Relaxed structures from a DFT study of Hf(NEtMe)4 adsorbed on hydroxylated β-Ga2O3(010), with 5.8 terminal OH and 5.8 bridging OH per nm²

They can include metastable forms and reference structures, such as a clean host or a free molecule. Learned potentials proposed many of the starting structures, and made any amorphous part.

A slab (C12Ga72H80HfN4O132), relaxed in r2SCAN+rVV10 with the first 96 atoms held:
301
Lattice="14.7104 0 0 -4.4115 14.0154 0 0 0 36" pbc="T T F"
H 5.008 3.412 5
H 8.441 8.084 5
H -2.836 12.756 5
H 7.893 0.431 5.139
H 9.498 3.09 5.079
H 11.326 5.103 5.139
H -1.779 7.761 5.079
H 0.048 9.774 5.139
H 1.654 12.433 5.079
H 12.635 1.206 5.336
H 1.358 5.877 5.336
H 4.791 10.549 5.336
O 10.323 3.502 5.364
O -0.954 8.173 5.364
O 2.478 12.845 5.364
O 8.291 1.228 5.535
O 11.724 5.899 5.535
O 0.447 10.571 5.535
O 13.489 1.048 5.75
O 2.212 5.719 5.75
O 5.645 10.391 5.75
O 5.102 3.71 5.909
O 8.535 8.382 5.909
O -2.743 13.053 5.909
H 9.914 0.889 6.333
H -1.364 5.561 6.333
H 2.069 10.233 6.333
H 1.033 0.65 6.401
H 2.525 4.18 6.381
H 4.466 5.321 6.401
H 5.958 8.852 6.381
H 7.899 9.993 6.401
H 9.391 13.524 6.381
H 6.854 3.917 6.567
H 10.287 8.589 6.567
H -0.99 13.261 6.567
Ga 7.335 1.66 7.008
Ga 10.814 2.934 6.998
Ga 10.768 6.331 7.008
Ga -0.463 7.606 6.998
Ga -0.509 11.003 7.008
Ga 2.97 12.278 6.998
O 10.57 1.066 7.053
O 0.916 1.293 7.136
O 2.615 3.455 7.065
O -0.707 5.738 7.053
O 4.349 5.965 7.136
O 6.048 8.127 7.065
O 2.726 10.41 7.053
O 7.782 10.637 7.136
O 9.481 12.798 7.065
O 5.57 1.182 7.155
Ga 13.85 2.091 7.242
O 7.525 3.516 7.152
O 12.559 3.455 7.205
O 9.003 5.854 7.155
Ga 2.572 6.763 7.242
O 1.282 8.126 7.205
O 10.958 8.188 7.152
O -2.274 10.526 7.155
Ga 6.005 11.435 7.242
O 4.715 12.798 7.205
O -0.319 12.86 7.152
Ga 4.351 2.613 7.259
Ga 7.784 7.285 7.259
Ga -3.493 11.957 7.259
Ga 8.394 4.597 8.533
Ga -2.884 9.269 8.533
Ga 0.549 13.941 8.533
Ga 9.758 0.061 8.556
Ga 1.77 0.637 8.643
O 8.154 1.129 8.585
O 3.483 1.302 8.596
O -0.02 3.383 8.602
O 9.978 3.512 8.553
Ga 1.696 4.046 8.585
Ga 13.19 4.732 8.556
Ga 5.202 5.309 8.643
O 11.587 5.801 8.585
O 6.916 5.973 8.596
O 3.413 8.055 8.602
O -1.3 8.184 8.553
Ga 5.129 8.718 8.585
Ga 1.913 9.404 8.556
Ga 8.636 9.98 8.643
O 0.309 10.472 8.585
O 10.349 10.645 8.596
O 6.846 12.727 8.602
O 2.133 12.855 8.553
Ga 8.562 13.39 8.585
O 13.198 1.173 8.746
O 1.921 5.845 8.746
O 5.354 10.517 8.746
O 4.974 3.508 8.767
O 8.407 8.18 8.767
O -2.871 12.852 8.767
O 10.55 1.048 10.045
O -0.722 5.718 10.036
O 11.042 8.313 10.045
O 2.709 10.389 10.036
O -0.237 12.989 10.046
O 5.626 1.147 10.128
Ga 7.368 1.826 10.093
Ga 10.784 2.866 10.085
O 2.513 3.476 10.148
O 12.534 3.53 10.136
O 7.614 3.64 10.056
O 9.051 5.819 10.132
Ga 10.779 6.501 10.069
Ga -0.485 7.533 10.069
O 1.26 8.198 10.142
O -2.228 10.496 10.135
Ga -0.494 11.18 10.066
Ga 2.958 12.206 10.066
O 4.694 12.872 10.133
O 0.941 1.204 10.182
Ga 13.997 2.179 10.204
Ga 4.16 2.49 10.207
O 4.369 5.868 10.185
Ga 2.725 6.853 10.207
Ga 7.592 7.16 10.221
O 5.939 8.137 10.152
O 7.806 10.549 10.183
Ga 6.153 11.527 10.213
Ga -3.698 11.838 10.216
O 9.372 12.824 10.156
Ga 9.812 0.161 11.583
O 8.164 1.145 11.601
O 3.451 1.216 11.65
O 0.003 3.469 11.642
O 10.002 3.543 11.602
Ga 8.348 4.519 11.588
Ga -1.472 4.811 11.556
O 11.604 5.817 11.571
O -1.281 8.229 11.581
Ga 11.774 9.215 11.556
Ga 1.973 9.493 11.559
O 0.316 10.476 11.566
O 6.867 12.81 11.647
O 2.15 12.875 11.582
Ga 0.526 13.891 11.553
Ga 1.713 0.535 11.719
O 13.28 1.28 11.737
O 4.891 3.394 11.734
Ga 1.745 4.133 11.693
Ga 5.15 5.205 11.721
O 2.007 5.947 11.746
O 6.88 5.882 11.66
O 3.441 8.136 11.653
O 8.292 8.078 11.747
Ga 5.196 8.791 11.714
Ga 8.559 9.885 11.734
O 5.443 10.603 11.745
O 10.303 10.561 11.665
O -2.979 12.742 11.743
Ga 8.603 13.483 11.707
O 10.639 1.163 13.05
O -0.657 5.848 12.994
O 10.983 8.181 13.004
O 2.752 10.507 13.019
O -0.305 12.858 12.989
O 7.517 3.513 13.054
O 9.046 5.748 13.136
Ga 10.768 6.369 13.094
Ga -0.465 7.654 13.118
Ga -0.522 11.054 13.078
Ga 2.971 12.318 13.126
O 4.689 12.945 13.112
O 5.621 1.024 13.163
O 0.929 1.224 13.236
Ga 7.381 1.684 13.195
Ga -0.676 2.299 13.213
Ga 4.147 2.393 13.213
Ga 10.791 2.991 13.196
O 2.542 3.482 13.232
O 12.552 3.65 13.168
Ga 2.772 6.96 13.219
O 1.26 8.302 13.162
O -2.241 10.394 13.17
Ga 6.174 11.641 13.233
O 4.371 5.872 13.254
Ga 7.563 7.055 13.262
O 5.972 8.143 13.275
O 7.784 10.568 13.263
Ga 10.971 11.76 13.253
O 9.38 12.842 13.269
Ga 9.843 0.306 14.525
Ga 8.31 4.353 14.535
Ga -1.315 4.955 14.5
Ga 11.616 9.081 14.501
Ga 2.09 9.598 14.517
Ga 0.346 13.745 14.491
O 3.521 1.151 14.624
O -0.026 3.578 14.606
O 6.991 5.745 14.646
O 11.638 5.777 14.638
O 3.379 8.228 14.593
O 0.324 10.397 14.595
O 10.379 10.496 14.639
O 6.751 12.947 14.606
O 8.184 1.053 14.666
O 13.248 1.275 14.72
O 4.961 3.425 14.722
O 9.962 3.585 14.668
O 8.415 8.149 14.668
O -1.36 8.253 14.652
O -2.881 12.833 14.66
O 2.061 12.866 14.677
Ga 1.758 0.665 14.785
Ga 1.722 4.078 14.771
Ga 5.231 5.292 14.789
O 1.953 5.952 14.769
Ga 5.128 8.742 14.809
Ga 8.617 10.007 14.817
O 5.363 10.613 14.754
Ga 8.503 13.437 14.787
H 9.099 7.739 15.228
H -2.143 12.439 15.17
H 11.532 6.471 15.333
H -1.247 7.513 15.326
H 0.182 11.039 15.329
H 2.138 12.114 15.336
H 13.897 1.45 15.44
H 4.316 3.207 15.427
H 2.644 6.134 15.448
H 6.022 10.797 15.465
O -0.453 12.605 15.813
O 10.9 7.992 15.884
O -0.842 6.061 15.951
O 2.445 10.627 16.03
H 6.056 2.004 16.113
H 12.132 2.592 16.148
H 0.114 6.085 16.071
H 7.687 0.621 16.238
O 10.184 0.954 16.336
O 0.867 1.15 16.287
O 2.539 3.492 16.295
O 7.98 3.688 16.333
H 10.511 4.006 16.259
O 4.307 5.742 16.293
O 7.677 10.457 16.296
O 5.617 8.173 16.449
H 3.338 10.512 16.368
O 8.938 12.942 16.473
H 5.406 0.437 16.61
H 10.995 0.584 16.703
H 1.297 1.934 16.664
H 7.198 4.079 16.736
H 12.818 4.132 16.706
H 2.982 4.239 16.729
H 4.703 6.559 16.654
H 6.455 8.568 16.719
H 8.06 11.278 16.658
H -0.459 12.909 16.724
H 9.807 13.272 16.733
H 11.011 8.312 16.782
C 5.986 1.308 16.947
C 12.199 3.273 16.994
N 7.356 0.821 17.209
N 10.826 3.786 17.23
H 2.189 12.888 17.594
Hf 9.081 2.316 17.691
H 11.668 5.681 17.672
H 4.21 2.13 17.788
H 13.895 2.339 17.885
H 9.916 5.55 17.941
H 3.908 13.113 17.937
C 10.865 5.025 18.027
C 2.932 13.588 17.99
C 5.237 1.934 18.103
H 5.971 13.437 18.121
C 12.874 2.602 18.169
H 7.938 5.254 18.16
H 5.693 2.876 18.401
H 12.357 1.689 18.46
H 5.205 1.279 18.975
H 12.928 3.261 19.038
H 6.485 4.823 19.05
H 2.709 13.791 19.038
N 8.043 3.402 19.138
C 7.59 4.791 19.086
H 11.038 4.793 19.078
C 6.127 13.874 19.106
N 10.027 1.222 19.192
H 7.208 13.835 19.316
H 5.641 13.205 19.827
H 7.759 6.699 20.081
H 7.635 1.696 20.297
C 7.523 2.778 20.347
C 8.047 5.66 20.256
H 9.132 5.618 20.371
C 10.449 1.799 20.472
H 11.548 1.879 20.48
H 10.067 2.819 20.531
H 6.454 3.002 20.472
H 7.594 5.348 21.197
H 8.027 3.118 21.26
H 8.982 0.777 21.729
C 10.046 1.019 21.724
H 10.604 0.088 21.822
H 10.258 1.62 22.611

A slab (C12Ga72H80HfN4O132), relaxed in r2SCAN+rVV10 with the first 96 atoms held:
301
Lattice="14.7104 0 0 -4.4115 14.0154 0 0 0 36" pbc="T T F"
H 5.008 3.412 5
H 8.441 8.084 5
H -2.836 12.756 5
H 7.893 0.431 5.139
H 9.498 3.09 5.079
H 11.326 5.103 5.139
H -1.779 7.761 5.079
H 0.048 9.774 5.139
H 1.654 12.433 5.079
H 12.635 1.206 5.336
H 1.358 5.877 5.336
H 4.791 10.549 5.336
O 10.323 3.502 5.364
O -0.954 8.173 5.364
O 2.478 12.845 5.364
O 8.291 1.228 5.535
O 11.724 5.899 5.535
O 0.447 10.571 5.535
O 13.489 1.048 5.75
O 2.212 5.719 5.75
O 5.645 10.391 5.75
O 5.102 3.71 5.909
O 8.535 8.382 5.909
O -2.743 13.053 5.909
H 9.914 0.889 6.333
H -1.364 5.561 6.333
H 2.069 10.233 6.333
H 1.033 0.65 6.401
H 2.525 4.18 6.381
H 4.466 5.321 6.401
H 5.958 8.852 6.381
H 7.899 9.993 6.401
H 9.391 13.524 6.381
H 6.854 3.917 6.567
H 10.287 8.589 6.567
H -0.99 13.261 6.567
Ga 7.335 1.66 7.008
Ga 10.814 2.934 6.998
Ga 10.768 6.331 7.008
Ga -0.463 7.606 6.998
Ga -0.509 11.003 7.008
Ga 2.97 12.278 6.998
O 10.57 1.066 7.053
O 0.916 1.293 7.136
O 2.615 3.455 7.065
O -0.707 5.738 7.053
O 4.349 5.965 7.136
O 6.048 8.127 7.065
O 2.726 10.41 7.053
O 7.782 10.637 7.136
O 9.481 12.798 7.065
O 5.57 1.182 7.155
Ga 13.85 2.091 7.242
O 7.525 3.516 7.152
O 12.559 3.455 7.205
O 9.003 5.854 7.155
Ga 2.572 6.763 7.242
O 1.282 8.126 7.205
O 10.958 8.188 7.152
O -2.274 10.526 7.155
Ga 6.005 11.435 7.242
O 4.715 12.798 7.205
O -0.319 12.86 7.152
Ga 4.351 2.613 7.259
Ga 7.784 7.285 7.259
Ga -3.493 11.957 7.259
Ga 8.394 4.597 8.533
Ga -2.884 9.269 8.533
Ga 0.549 13.941 8.533
Ga 9.758 0.061 8.556
Ga 1.77 0.637 8.643
O 8.154 1.129 8.585
O 3.483 1.302 8.596
O -0.02 3.383 8.602
O 9.978 3.512 8.553
Ga 1.696 4.046 8.585
Ga 13.19 4.732 8.556
Ga 5.202 5.309 8.643
O 11.587 5.801 8.585
O 6.916 5.973 8.596
O 3.413 8.055 8.602
O -1.3 8.184 8.553
Ga 5.129 8.718 8.585
Ga 1.913 9.404 8.556
Ga 8.636 9.98 8.643
O 0.309 10.472 8.585
O 10.349 10.645 8.596
O 6.846 12.727 8.602
O 2.133 12.855 8.553
Ga 8.562 13.39 8.585
O 13.198 1.173 8.746
O 1.921 5.845 8.746
O 5.354 10.517 8.746
O 4.974 3.508 8.767
O 8.407 8.18 8.767
O -2.871 12.852 8.767
O 10.55 1.05 10.037
O 7.617 3.647 10.049
O -0.731 5.721 10.033
O 2.703 10.387 10.041
O -0.228 12.982 10.048
O 5.622 1.148 10.134
Ga 7.351 1.838 10.067
Ga 10.795 2.864 10.069
O 12.535 3.53 10.132
O 9.059 5.825 10.132
Ga 10.796 6.517 10.078
Ga -0.498 7.539 10.077
O 1.25 8.199 10.142
O 11.057 8.325 10.088
O -2.224 10.487 10.14
Ga -0.497 11.169 10.077
Ga 2.947 12.203 10.068
O 9.381 12.803 10.142
O 4.688 12.878 10.132
O 0.943 1.194 10.184
Ga 14.006 2.178 10.203
Ga 4.154 2.491 10.218
O 2.511 3.478 10.152
O 4.375 5.875 10.186
Ga 2.717 6.85 10.212
Ga 7.592 7.165 10.213
O 5.945 8.15 10.15
O 7.798 10.538 10.183
Ga 6.152 11.53 10.201
Ga -3.674 11.82 10.217
Ga 9.806 0.155 11.56
O 8.16 1.151 11.573
O 0.006 3.451 11.627
O 10.009 3.554 11.589
Ga 8.371 4.55 11.558
Ga -1.475 4.816 11.552
O 11.595 5.835 11.591
O 3.419 8.134 11.645
O -1.278 8.216 11.601
Ga 1.947 9.487 11.567
O 0.314 10.496 11.592
O 6.865 12.812 11.636
O 2.162 12.888 11.588
Ga 0.511 13.878 11.566
Ga 1.72 0.518 11.717
O 3.452 1.214 11.651
O 13.274 1.26 11.725
O 4.887 3.39 11.743
Ga 1.741 4.13 11.706
Ga 5.143 5.201 11.726
O 2.003 5.943 11.746
O 6.885 5.89 11.653
O 8.335 8.064 11.749
Ga 5.153 8.817 11.681
Ga 11.779 9.196 11.672
Ga 8.575 9.88 11.721
O 5.407 10.632 11.726
O 10.308 10.553 11.662
O -2.96 12.726 11.749
Ga 8.618 13.461 11.687
O 10.6 1.175 13.014
O 7.559 3.532 13.004
O -0.628 5.808 12.979
O 2.773 10.483 13.013
O -0.294 12.886 13.019
Ga 7.328 1.727 13.091
Ga 10.829 2.981 13.131
O 12.556 3.612 13.122
Ga 10.786 6.447 13.122
Ga -0.475 7.623 13.136
Ga -0.544 11.085 13.108
Ga 2.99 12.288 13.115
O 4.695 12.996 13.143
O 5.617 1.053 13.187
O 0.927 1.188 13.237
Ga -0.667 2.27 13.195
O 9.065 5.738 13.186
O 4.36 5.88 13.249
Ga 2.75 6.948 13.236
Ga 7.545 7.072 13.216
O 5.948 8.165 13.218
O 11.02 8.238 13.173
O 1.25 8.298 13.185
O -2.231 10.395 13.195
O 7.759 10.542 13.232
Ga 6.182 11.648 13.201
Ga 10.986 11.691 13.237
O 9.384 12.802 13.235
Ga 4.115 2.394 13.25
O 2.541 3.487 13.251
Ga 9.935 0.282 14.523
Ga 8.202 4.42 14.51
Ga -1.288 4.907 14.486
Ga 2.082 9.61 14.531
Ga 0.38 13.755 14.54
O 3.491 1.123 14.614
O 8.174 1.086 14.615
O -0.033 3.521 14.568
O 11.664 5.651 14.561
O 6.947 5.831 14.61
O 3.379 8.228 14.607
O 0.333 10.449 14.617
O 10.331 10.442 14.624
O 2.127 12.899 14.632
O 6.804 12.917 14.588
O 13.195 1.284 14.72
O 4.978 3.475 14.664
O 9.925 3.557 14.665
O -1.364 8.115 14.679
Ga 5.109 8.783 14.742
O 5.333 10.652 14.716
O -2.904 12.757 14.713
Ga 1.746 0.616 14.793
Ga 1.709 4.042 14.807
Ga 5.196 5.327 14.804
O 1.964 5.917 14.763
O 8.3 8.12 14.774
Ga 8.581 9.998 14.793
Ga 8.552 13.432 14.757
Ga 11.688 9.091 14.909
H 5.65 3.066 15.239
H 8.056 1.741 15.342
H 10.015 2.825 15.347
H 11.488 6.258 15.314
H -1.187 7.37 15.342
H 0.274 11.127 15.332
H 2.208 12.213 15.349
H 13.855 1.476 15.426
H 5.998 10.85 15.419
H 2.626 6.101 15.473
H 7.61 7.928 15.455
H -3.488 12.501 15.451
H 9.759 7.642 15.584
O 7.455 3.345 15.874
O 10.687 7.669 15.901
O 10.311 1.33 16.015
O -0.831 5.953 15.95
O 2.477 10.634 16.022
O -0.005 12.778 16.052
H 0.105 5.92 16.174
O 7.616 10.536 16.241
O 0.802 1.043 16.285
O 4.273 5.803 16.285
O 5.942 8.209 16.261
O 9.253 12.859 16.328
H 11.202 1.233 16.362
O 2.169 3.45 16.441
H 0.13 8.499 16.422
H 3.357 10.505 16.385
H -0.824 13.012 16.495
H 8.011 11.339 16.619
H 1.202 1.848 16.667
H 3.03 3.777 16.725
H 10.68 4.937 16.733
H 4.67 6.592 16.683
H 6.354 8.954 16.727
H 9.771 13.568 16.741
H 7.633 3.602 16.783
H -0.845 10.745 16.813
N -2.584 9.542 16.923
H 8.98 5.984 17.017
H 10.227 10.511 17.006
H -3.114 11.614 17.024
H 12.236 4.2 17.096
H 7.369 6.603 17.383
C -0.197 8.781 17.42
C -1.222 9.899 17.391
C 11.243 10.636 17.372
C 11.37 4.715 17.545
C 8.369 6.435 17.806
H -0.587 7.888 17.916
H 0.681 9.124 17.969
Hf 11.016 7.8 18.065
H 10.871 3.993 18.206
N 11.789 5.915 18.241
N 8.963 7.675 18.284
H -1.319 10.276 18.413
H -0.924 5.339 18.491
H 11.205 10.695 18.464
H 8.269 5.68 18.606
H 8.422 10.362 18.71
H 7.044 8.299 18.809
C 12.927 5.63 19.116
C 8.059 8.304 19.237
H -1.502 6.552 19.63
C 8.424 9.731 19.601
H 12.573 3.552 19.691
N 11.576 8.578 19.892
H -2.374 10.528 19.995
H 9.412 9.788 20.059
C 12.683 4.534 20.152
H 7.985 7.695 20.157
H 10.464 6.818 20.338
H -0.414 9.016 20.285
H 7.694 10.135 20.305
C -2.462 9.637 20.621
H 11.785 4.737 20.739
H -1.178 4.479 20.836
C 10.994 7.632 20.847
C -1.071 9.254 21.123
H 11.752 7.156 21.482
H 10.265 8.132 21.502
H -3.083 9.938 21.479
H -0.624 10.076 21.687
H -1.109 8.383 21.779

A slab (C12Ga72H80HfN4O132), relaxed in r2SCAN+rVV10 with the first 96 atoms held:
301
Lattice="14.7104 0 0 -4.4115 14.0154 0 0 0 36" pbc="T T F"
H 5.008 3.412 5
H 8.441 8.084 5
H -2.836 12.756 5
H 7.893 0.431 5.139
H 9.498 3.09 5.079
H 11.326 5.103 5.139
H -1.779 7.761 5.079
H 0.048 9.774 5.139
H 1.654 12.433 5.079
H 12.635 1.206 5.336
H 1.358 5.877 5.336
H 4.791 10.549 5.336
O 10.323 3.502 5.364
O -0.954 8.173 5.364
O 2.478 12.845 5.364
O 8.291 1.228 5.535
O 11.724 5.899 5.535
O 0.447 10.571 5.535
O 13.489 1.048 5.75
O 2.212 5.719 5.75
O 5.645 10.391 5.75
O 5.102 3.71 5.909
O 8.535 8.382 5.909
O -2.743 13.053 5.909
H 9.914 0.889 6.333
H -1.364 5.561 6.333
H 2.069 10.233 6.333
H 1.033 0.65 6.401
H 2.525 4.18 6.381
H 4.466 5.321 6.401
H 5.958 8.852 6.381
H 7.899 9.993 6.401
H 9.391 13.524 6.381
H 6.854 3.917 6.567
H 10.287 8.589 6.567
H -0.99 13.261 6.567
Ga 7.335 1.66 7.008
Ga 10.814 2.934 6.998
Ga 10.768 6.331 7.008
Ga -0.463 7.606 6.998
Ga -0.509 11.003 7.008
Ga 2.97 12.278 6.998
O 10.57 1.066 7.053
O 0.916 1.293 7.136
O 2.615 3.455 7.065
O -0.707 5.738 7.053
O 4.349 5.965 7.136
O 6.048 8.127 7.065
O 2.726 10.41 7.053
O 7.782 10.637 7.136
O 9.481 12.798 7.065
O 5.57 1.182 7.155
Ga 13.85 2.091 7.242
O 7.525 3.516 7.152
O 12.559 3.455 7.205
O 9.003 5.854 7.155
Ga 2.572 6.763 7.242
O 1.282 8.126 7.205
O 10.958 8.188 7.152
O -2.274 10.526 7.155
Ga 6.005 11.435 7.242
O 4.715 12.798 7.205
O -0.319 12.86 7.152
Ga 4.351 2.613 7.259
Ga 7.784 7.285 7.259
Ga -3.493 11.957 7.259
Ga 8.394 4.597 8.533
Ga -2.884 9.269 8.533
Ga 0.549 13.941 8.533
Ga 9.758 0.061 8.556
Ga 1.77 0.637 8.643
O 8.154 1.129 8.585
O 3.483 1.302 8.596
O -0.02 3.383 8.602
O 9.978 3.512 8.553
Ga 1.696 4.046 8.585
Ga 13.19 4.732 8.556
Ga 5.202 5.309 8.643
O 11.587 5.801 8.585
O 6.916 5.973 8.596
O 3.413 8.055 8.602
O -1.3 8.184 8.553
Ga 5.129 8.718 8.585
Ga 1.913 9.404 8.556
Ga 8.636 9.98 8.643
O 0.309 10.472 8.585
O 10.349 10.645 8.596
O 6.846 12.727 8.602
O 2.133 12.855 8.553
Ga 8.562 13.39 8.585
O 13.198 1.173 8.746
O 1.921 5.845 8.746
O 5.354 10.517 8.746
O 4.974 3.508 8.767
O 8.407 8.18 8.767
O -2.871 12.852 8.767
O 10.548 1.046 10.041
O 7.615 3.642 10.047
O -0.726 5.718 10.037
O 11.047 8.317 10.048
O 2.709 10.385 10.048
O -0.232 12.987 10.04
O 5.62 1.152 10.128
Ga 7.353 1.834 10.069
Ga 10.792 2.862 10.072
O 12.534 3.527 10.135
O 9.054 5.821 10.131
Ga 10.785 6.509 10.066
Ga -0.481 7.533 10.069
O 1.262 8.199 10.139
O -2.222 10.494 10.134
Ga -0.489 11.178 10.07
Ga 2.953 12.2 10.065
O 4.693 12.87 10.138
O 0.937 1.196 10.185
Ga 13.999 2.176 10.211
Ga 4.148 2.497 10.215
O 2.503 3.481 10.155
O 4.372 5.875 10.188
Ga 2.721 6.851 10.213
Ga 7.585 7.164 10.218
O 5.94 8.15 10.155
O 7.805 10.539 10.188
Ga 6.157 11.523 10.213
Ga -3.693 11.836 10.22
O 9.369 12.818 10.157
Ga 9.808 0.145 11.567
O 8.157 1.134 11.572
O 3.442 1.22 11.643
O -0.005 3.463 11.643
O 10.001 3.541 11.592
Ga 8.356 4.543 11.562
Ga -1.472 4.813 11.56
O 11.593 5.81 11.566
O -1.273 8.213 11.589
Ga 11.793 9.216 11.565
Ga 1.969 9.487 11.581
O 0.323 10.476 11.568
O 2.155 12.884 11.579
Ga 0.51 13.892 11.552
Ga 1.71 0.533 11.73
O 13.265 1.274 11.742
O 4.876 3.401 11.736
Ga 1.735 4.138 11.707
Ga 5.139 5.213 11.737
O 6.879 5.888 11.658
O 1.997 5.954 11.748
O 3.435 8.142 11.662
O 8.316 8.062 11.741
Ga 5.18 8.806 11.709
Ga 8.582 9.875 11.731
O 5.421 10.624 11.748
O 10.317 10.559 11.661
O -2.969 12.737 11.744
O 6.864 12.808 11.652
Ga 8.612 13.471 11.716
O 10.588 1.159 13.028
O 7.556 3.51 13.002
O -0.68 5.823 13.016
O 10.99 8.189 13.006
O -0.299 12.852 12.971
Ga 7.313 1.709 13.087
Ga 10.813 2.961 13.137
Ga 10.759 6.386 13.083
Ga -0.452 7.625 13.125
O 2.742 10.511 13.061
Ga -0.506 11.047 13.088
Ga 2.964 12.316 13.12
O 5.601 1.038 13.15
O 0.92 1.209 13.248
Ga -0.68 2.278 13.229
Ga 4.111 2.411 13.236
O 12.527 3.632 13.158
O 9.05 5.702 13.165
Ga 2.756 6.964 13.241
O 1.256 8.313 13.165
O -2.219 10.376 13.173
Ga 6.19 11.626 13.234
O 4.681 12.977 13.168
O 2.529 3.503 13.254
O 4.367 5.896 13.266
Ga 7.56 7.077 13.255
O 5.972 8.169 13.257
O 7.793 10.551 13.252
Ga 11 11.758 13.266
O 9.4 12.835 13.27
Ga 9.922 0.259 14.537
Ga 8.188 4.386 14.517
Ga -1.353 4.922 14.523
Ga 11.633 9.066 14.523
Ga 0.3 13.731 14.499
O 8.157 1.073 14.612
O 3.498 1.15 14.591
O 5.007 3.476 14.621
O -0.059 3.559 14.581
O 11.593 5.732 14.603
O 6.966 5.813 14.627
O 8.446 8.151 14.641
O 3.363 8.259 14.62
Ga 2.069 9.618 14.579
O 0.339 10.432 14.626
O 10.403 10.49 14.63
O 2.07 12.945 14.644
O 6.799 12.904 14.591
O 13.201 1.276 14.738
O 9.927 3.548 14.681
O 1.93 5.951 14.738
O -1.349 8.204 14.658
O -2.836 12.826 14.655
Ga 1.743 0.667 14.82
Ga 1.687 4.077 14.802
Ga 5.207 5.329 14.825
Ga 5.126 8.735 14.803
Ga 8.645 10.007 14.808
O 5.36 10.612 14.759
Ga 8.547 13.421 14.811
H 9.113 7.74 15.221
H -2.147 12.431 15.229
H 8.039 1.736 15.335
H 5.587 3.029 15.259
H 11.479 6.39 15.33
H -1.256 7.487 15.349
H 0.162 11.125 15.326
H 2.136 12.234 15.33
H 10.013 2.82 15.362
H 13.847 1.464 15.46
H 2.576 6.131 15.461
H 6.034 10.784 15.464
O -0.405 12.629 15.831
O 7.465 3.316 15.895
O 10.886 7.971 15.872
O 10.271 1.286 16.043
O -1.002 5.943 16.028
O 2.567 10.735 16.08
H 3.526 10.874 16.082
H 0.937 8.315 16.189
O 0.789 1.106 16.288
O 4.235 5.723 16.295
O 7.678 10.429 16.271
O 2.189 3.515 16.435
H -0.147 5.776 16.436
O 5.666 8.077 16.388
O 9.031 12.854 16.447
H 11.121 1.12 16.461
H -1.347 9.912 16.505
H 6.523 8.436 16.649
H 1.187 1.903 16.682
H 3.013 3.934 16.716
H 4.635 6.516 16.696
H 8.065 11.23 16.669
H 9.86 13.257 16.734
H 4.331 1.239 16.773
H 7.73 3.533 16.792
H 11.088 8.215 16.78
H -0.03 12.775 16.752
H 6.632 0.159 17.29
C 0.853 8.45 17.3
H 4.831 10.176 17.308
H 5.544 2.341 17.438
H 0.076 7.723 17.582
H 3.005 8.675 17.621
C -0.991 9.965 17.551
H 5.714 11.682 17.584
C 4.94 1.456 17.653
H 2.44 7.021 17.682
N 0.434 9.777 17.663
C 2.17 8.045 17.948
H -1.296 10.944 17.928
C 5.859 0.304 18.056
H -1.55 9.199 18.117
C 5.053 10.938 18.06
N 0.778 13.034 18.285
Hf 1.798 11.193 18.383
H 4.255 1.723 18.458
N 3.82 11.568 18.479
H 4.526 13.558 18.704
H 6.738 9.792 18.768
H -1.178 13.705 18.817
H 6.387 0.62 18.969
H 2.089 8.11 19.035
C 5.823 10.228 19.173
C -0.318 13.176 19.245
C 4.071 12.747 19.293
H 5.214 9.429 19.601
H -0.67 12.198 19.579
H 3.138 13.132 19.718
H 6.109 10.91 19.975
H -0.355 9.894 20.066
H 4.729 12.547 20.149
H 0.006 13.72 20.145
N 1.581 10.668 20.357
C 0.356 10.076 20.87
H 3.561 10.91 20.957
H 0.559 9.107 21.354
C 2.583 10.753 21.411
H -0.142 10.71 21.617
H 2.639 9.784 21.935
H 2.282 12.829 21.956
C 2.321 11.851 22.441
H 1.377 11.698 22.966
H 3.116 11.873 23.191
